Simulation summary

Q: What does HSE06 on r2SCAN geometries give for an O atom (of a hydroxyl; neighbours Zn at 1.98 Å (which has 4 O), Zn at 2.05 Å (4 O), Zn at 2.06 Å (4 O); H at 0.989 Å; 0.99 Å from the defect) at interstitial H (charge +1; as a hydroxyl; nearest metals Zn at 2.3 Å, Zn at 2.4 Å, Zn at 2.8 Å, In at 2.9 Å and Zn at 2.9 Å) in amorphous In-Ga-Zn oxide (In:Ga:Zn = 4:2:3) (remark: such values missed their lab check; a learned potential made the glass)?
A: The oxygen-17 quadrupolar coupling C_Q is -5.32 MHz and the quadrupolar asymmetry is 0.68.

Q: What does HSE give for an O atom (bonded to 2 Si at 1.68 to 1.69 Å and 1 Hf at 2.81 Å; 0.3 Å into the amorphous HfO2 from the interface) in a stack of HfO2-on-silicon system with (001) substrate orientation (remark: one small model of the interface)?
A: The IAO atomic charge of oxygen in the electronic ground state is -0.89 e.

Q: What does ωB97M-V//ωB97X-D3(BJ) give for the gas-phase dissociative electron attachment e⁻ + CoCl2(tmeda) → CoCl(tmeda) + Cl⁻ (tmeda: tetramethylethylenediamine) (remark: not checked against measurements)?
A: The thermochemical threshold at 0 K is 0.71 eV.

Task: estimate the rev-vdW-DF2//r2SCAN+rVV10 result for the reaction MoO2Cl2 → MoOCl2* + O* (dissociative adsorption) on pristine Mo(110) surface (lateral cell area of 1.12 nm²) (remark: not checked against measurements; other bonds change too).
Answer: reaction energy relative to the separated reactants -4.96 eV

Q: What does HSE give for the C-C pair (C_O–C_O) in cubic In2O3 (most favourable atomic arrangement for each defect charge) (remark: not checked against measurements)?
A: The ε(+4/+2) − Ev is 1.54 eV, the pressure coefficient of the (+4/+2) transition level relative to the valence band maximum is -38 meV/GPa and the rate of change with pressure of EC − ET for the (+4/+2) level is 75 meV/GPa.

Q: What does optB88-vdW//r2SCAN+rVV10 give for the reaction [C4H3S]* + MoO2Cl2 → Cl* + [C4H3S]MoO2Cl* at a full inhibitor layer of thiophene (bound by thiophene → C4H3S* + ½ H2; 3.9 per nm²) on TiN (100), bare (slab cell with a surface area of 1.78 nm²) (remark: not checked against measurements; its electronic state is in doubt; other bonds change too)?
A: The energy of the adsorbed products relative to the separated reactants is -2.07 eV.

Task: estimate the HSE result for H at an interstitial site in GaN (charge 0, spin 1/2, about C3v symmetry, nucleus: Ga with 4 N at 1.95 to 1.98 Å and 1 H at 2.05 Å, 2.05 Å from the atom with the most spin, mean of 3 alike) (remark: this charge is never the stable one).
Answer: CQ(⁶⁹Ga) 5.50 MHz, η_EFG 0.49, N↑ − N↓ in the atom's Voronoi cell -0.001 electrons, s contribution to the site's PAW-sphere spin magnetisation -0.005 electrons, PAW-sphere p spin population of the atom -0.007 electrons and Nd↑ − Nd↓ in the atom's PAW sphere 0.012 electrons

Task: estimate the HSE result for tetragonal Hf0.5Zr0.5O2 in P42/nmc with non-compensating O vacancies at 1.56% of the O sites (stress-free, Hf16Zr16O63 SQS supercell, one configuration) (remark: the same calculation in r2SCAN+rVV10 missed its lab check; functionals disagree widely).
Answer: mean static dielectric constant at fixed strain 62.9, smallest principal component of the clamped static dielectric tensor 18.0, second-largest principal static permittivity at constant strain 85.2 and largest principal static εr at constant strain 85.6

Q: What does r2SCAN+rVV10 give for polar orthorhombic (Pca21) HfO2 with Ba on 3.12% of the cation sites and compensating vacancies on 1.56% of the O sites ((111) film at +2% biaxial strain, one quasi-random Hf31BaO63 cell, uniform polarization reversal with oxygen crossing the cation planes, through Pbcm) (remark: not checked against measurements)?
A: The transition-state energy for polarization switching, relative to the initial polar state is 169.1 meV per formula unit, the energy of the switched state relative to the initial state, with the dopant sites unchanged is 2.4 meV per formula unit, the half of the polarisation reversal 2P_s along the c-axis is 68.7 μC/cm² and the out-of-plane spontaneous polarisation is 39.1 μC/cm².

Task: estimate the r2SCAN on r2SCAN+rVV10 geometries result for an unsupported 8-cation-layer ZrO2 (110) slab cleaved from the cubic Fm-3m phase (uncovered surfaces) (remark: not checked against measurements; the film left that phase as it relaxed, and what it became depends on the search).
Answer: slab energy in excess of the bulk crystal divided by the total area of both surfaces 1.273 J m-2, energy difference E − Em (m: bulk monoclinic P21/c phase) 530.0 meV per cation and absolute difference in E_vac between the top and bottom surfaces 0.00 eV

Q: What does HSE06 on r2SCAN geometries give for an O atom (neighbours Ga at 1.84 Å (which has 4 O), Ga at 1.86 Å (3 O), In at 2.30 Å (6 O); 2.48 Å from the defect) at an O vacancy (charge +1; the missing O was bonded to 2 Ga and 3 Zn; nearest metals Ga at 1.6 Å, Zn at 2.3 Å, Zn at 2.4 Å, Ga at 2.4 Å and Zn at 2.4 Å) in amorphous InGaZnO4 of low density (5.53 g/cm³) (remark: a learned potential made the glass; this form is never the stable one in HSE06)?
A: The atomic s spin population ρs in the PAW sphere is 0.007 electrons and the atomic p spin population (PAW sphere) is 0.059 electrons.

Task: estimate the r2SCAN+rVV10 result for an unsupported 6-cation-layer (001) slab cleaved from ferroelectric o-HfO2 (Pca21) (c as polar axis, F⁻ bound to the positive polar surface and F on O sites of the negative one, areal density 1 per 26 Å² each) (remark: not checked against measurements).
Answer: effective coordination number in cation layer 1, counted from the positively polarized surface 5.5, effective coordination number in cation layer 2, counted from the positively polarized surface 6.9, effective coordination number in cation layer 3, counted from the positively polarized surface 6.8, effective coordination number in cation layer 4, counted from the positively polarized surface 6.8, effective coordination number in cation layer 5, counted from the positively polarized surface 6.7 and effective coordination number in cation layer 6, counted from the positively polarized surface 5.8

Task: estimate the PBEsol + defect scattering theory result for Si on the Mo site in tetragonal MoSi2 in I4/mmm (remark: not checked against measurements; only the initial slope, as a whole at.% may add far less; may not be converged with the cell's size).
Answer: orientationally averaged specific residual resistivity (dilute limit) 259 μΩ cm per at.%

Task: estimate the r2SCAN+rVV10 with HSE06 band edges result for Mn at an interstitial site in hexagonal BN (remark: a lower state may be missing).
Answer: zero-phonon line for hole capture in charge state 0 3.30 eV, reorganisation energy λ for hole capture by a centre of charge 0 0.55 eV, average phonon energy ⟨ħω⟩ for hole trapping at a defect of charge 0 105 meV, Huang–Rhys factor (lower bound) for hole capture in the 0 charge state 5.3, crossing-point barrier for nonradiative multiphonon hole capture by the center in charge state 0 3.42 eV and full width at half maximum of the emission band at 300 K for hole capture at charge 0 0.58 eV

Task: estimate the a collision-limit estimate on CCSD(T)//PBE0-D3(BJ) result for the gas-phase reaction AlMe2Cl(NCMe) → AlMe2Cl + MeCN (NCMe: acetonitrile) (remark: not checked against measurements).
Answer: upper bound on log10(k∞/s⁻¹) at 200 °C 8.5, upper bound on log10(k∞/s⁻¹) at 300 °C 10.1 and upper bound on log10(k∞/s⁻¹) at 400 °C 11.1

Task: estimate the GGA-PBEsol result for cubic ZrCu2Cd in Fm-3m.
Answer: lattice constant a 6.304 Å

Task: estimate the scalar-relativistic r2SCAN result for the neon–chlorine neutral-atom pair in isolation (lab energies for Cl on stationary Ne, classical scattering off the repulsive wall of the lowest electronic state found) (remark: not checked against measurements).
Answer: cross-section for nuclear stopping at an energy of 276 eV 294 eV Å², cross-section for nuclear stopping at an energy of 827 eV 502 eV Å², cross-section for nuclear stopping at an energy of 2757 eV 766 eV Å² and cross-section for nuclear stopping at an energy of 8270 eV 910 eV Å²

Task: estimate the transition-state theory on RPBE with r2SCAN+rVV10's prefactor result for an isolated H adatom on Cu(111) (remark: the same calculation in r2SCAN+rVV10 missed its lab check on barriers).
Answer: hopping rate per path in the easiest direction at 25 °C 1.2e+11 s⁻¹ and hopping rate per path in the easiest direction at 100 °C 3.2e+11 s⁻¹

Task: estimate the scalar-relativistic r2SCAN result for an isolated pair of neutral Mn and Cd atoms (lowest electronic state found, the interaction energy over the bare nuclei's repulsion) (remark: not checked against measurements).
Answer: screening function at an interatomic distance of 0.7 Å 0.0236, screening function at an interatomic distance of 0.8 Å 0.0160, screening function at an interatomic distance of 0.9 Å 0.0113, screening function at an interatomic distance of 1 Å 0.00818, screening function at an interatomic distance of 1.1 Å 0.00601 and screening function at an interatomic distance of 1.2 Å 0.00441

Task: estimate the optB88-vdW//rev-vdW-DF2 result for the reaction Ru(acac)2(CO)2(g) + 6 Al(C2H5)3(g) → RuAl6(s) + 2 CH3CCC(CH3)O(g) + 11 C2H4(g) + 7 C2H6(g) + 2 CO(g) + H2(g) + 2 H2O(g) (acac: acetylacetonate) (remark: this method missed its lab check, putting depositions too far uphill).
Answer: electronic reaction energy ΔEr 9.09 eV, ΔG at 200 °C with each gas at 1 bar -3.71 eV, ΔG at 300 °C with each gas at 1 bar -6.15 eV and ΔG at 400 °C with each gas at 1 bar -8.54 eV

Task: estimate the r2SCAN + spin-orbit coupling result for FeSi-type PdAl (r2SCAN-relaxed structure).
Answer: average Fermi velocity 6.58 ×10⁵ m/s

Task: estimate the LDA result for polar orthorhombic (Pca21) HfO2 with In on 12.5% of the cation sites and compensating vacancies on 3.12% of the O sites (stress-free, one quasi-random Hf28In4O62 cell, uniform polarization reversal with oxygen crossing the cation planes, through Pbcm) (remark: not checked against measurements).
Answer: transition-state energy for polarization switching, relative to the initial polar state 154.4 meV per formula unit, energy of the switched state relative to the initial state, with the dopant sites unchanged 6.8 meV per formula unit and half of the polarisation reversal 2P_s along the c-axis 69.0 μC/cm²

Task: estimate the harmonic transition-state theory on optB88-vdW//rev-vdW-DF2 result for the reaction Ir(cod)* → Ir(cyclo[CCH2CH2CHCHCH2CH2CH])* + H* on Ir(211) (cod: 1,5-cyclooctadiene) (remark: the same calculation in rev-vdW-DF2 missed its lab check on barriers).
Answer: 200 °C forward rate constant, log10(k/s⁻¹) 10.8, 300 °C forward rate constant, log10(k/s⁻¹) 11.1, 400 °C forward rate constant, log10(k/s⁻¹) 11.3 and log10 of the reverse reaction rate per site in s⁻¹ at unit coverages and 300 °C 6.0

Q: What does PBEsol on rescaled r2SCAN geometries give for the bound H–vacancy pair, with the vacancy on the Mo site, in cubic Mo3Al in Pm-3n (H coordinated by 3 Mo and 1 Al, vacancy formation energy included, H referenced to H2 gas and removed Mo to elemental Mo) (remark: not checked against measurements)?
A: The heat of solution without zero-point correction is 2.81 eV and the zero-point-corrected dissolution energy (zero-point term from r²SCAN) is 2.87 eV.

Task: estimate the CCSD(T)//ωB97X-D3(BJ) result for the appearance of O⁺ from gaseous TaO2 under electron impact (co-products: TaO + 2 e⁻) (remark: not checked against measurements).
Answer: thermochemical threshold at 0 K 20.15 eV

Q: What does rev-vdW-DF2 give for Si2H6* → SiH3SiH2* + H* on Si-terminated TiSi(210) (b < c < a) (remark: this method missed its lab check; the barrier may be far too high, as the path may not begin at the reactant's lowest pose)?
A: The transition-state energy referenced to the vapor-phase reactant is -1.41 eV.

Q: What does binary-encounter-Bethe (BEB) theory on Hartree-Fock orbitals with an ωB97M-V threshold give for gaseous MoFCl4 (name: tetrachlorofluoromolybdenum) (remark: not checked against measurements; its ionization threshold is unsure; Hartree-Fock's electronic state may differ from DFT's)?
A: The electron-impact TICS at 10 eV is 0.0248 Å², the electron-impact TICS at 12 eV is 0.318 Å², the electron-impact TICS at 15 eV is 1.56 Å², the electron-impact TICS at 20 eV is 5.20 Å², the electron-impact TICS at 30 eV is 10.6 Å² and the electron-impact TICS at 50 eV is 15.1 Å².

Q: What does r²SCAN give for polar orthorhombic ZrO2 (space group 29) with cation-site Sc at 12.5% and compensating O vacancies on 3.12% of the O sublattice (zero external stress, one Zr28Sc4O62 SQS supercell, one domain, index 1 for the long axis and 3 for the polar axis, pointing along P relative to fluorite) (remark: not checked against measurements; the polar phase is strongly distorted)?
A: The elastic stiffness constant C44 is 64 GPa, the elastic stiffness constant C55 is 53 GPa and the elastic stiffness constant C66 is 83 GPa.

Q: What does LDA give for wurtzite AlN with La on 16.7% of the cation sites, with the dopants filling adjacent basal planes in turn (stress-free, Al40La8N48 cell, single domain) (remark: the same calculation in r2SCAN+rVV10 missed its lab check; uncertain, as one strain is very soft)?
A: The piezoelectric strain constant d33 is 8.7 pm/V, the piezoelectric strain constant d31 is -3.7 pm/V and the piezoelectric strain constant d15 is -39.2 pm/V.

Task: estimate the rev-vdW-DF2 result for phosphorus adatom layer on the silicon-terminated Mo5Si3(110) surface (lateral cell area: 1.01 nm²).
Answer: work function at a coverage of 8.0 per nm² 5.05 eV, average QTAIM (Bader) charge per adsorbate at 8.0 nm⁻² -0.64 e, work function at a coverage of 11.9 per nm² 4.97 eV, average QTAIM (Bader) charge per adsorbate at 11.9 nm⁻² -0.35 e, work function at a coverage of 13.9 per nm² 4.84 eV and average QTAIM (Bader) charge per adsorbate at 13.9 nm⁻² -0.31 e

Task: estimate the r²SCAN result for the 3C polytype of SiC (F-43m) in which gallium substitutes for 0.926% of the carbon atoms (4.5×10²⁰ dopants per cm³) (periodic neutral impurities, r2SCAN lattice of the undoped host, spin-orbit coupling neglected) (remark: not checked against measurements).
Answer: Ga character of the CBM 1.0 % and exchange splitting of the conduction band minimum (minority minus majority spin) 0.005 eV

Task: estimate the transition-state theory on optB88-vdW//r2SCAN+rVV10 result for bis(cyclopentadienyl)ruthenium adsorbed on a full inhibitor layer of trimethoxy(propyl)silane (bound by Si(nPr)(OMe)3 + H* → SiC5H13O2* + CH4O; 2.8 per nm²), less one molecule per cell, on amorphous SiO2 surface with an OH density of 4.1 nm⁻² (cell footprint 1.45 nm², gas pressure set to 10 Pa) (remark: not checked against measurements; one patch of a glass that a learned potential made; the slab has a lower form; with estimated vibrations).
Answer: base-10 logarithm of the equilibrium fractional coverage of the intact adsorbate at 250 °C, without reactions -3.9